First-principles data

Within r2SCAN with a full core hole, an O atom (of a hydroxyl; neighbours Ga at 1.96 Å (which has 4 O), In at 2.20 Å (6 O), In at 2.49 Å (6 O); H at 0.982 Å; 0.98 Å from the defect) at interstitial H (charge +1; as a hydroxyl; nearest metals Zn at 2.4 Å, Ga at 2.5 Å, Ga at 2.6 Å, In at 2.8 Å and In at 3.0 Å) in low-density a-InGaZnO₄ (ρ = 4.75 g/cm³) (remark: such values missed their lab check; a learned potential made the glass; includes a lasting rearrangement of the glass) is found to have an O K-edge NEXAFS onset shift referenced to the same atom without the defect of 2.01 eV and a shift in the center of gravity of the O K-edge absorption relative to the same atom without the defect of 1.29 eV.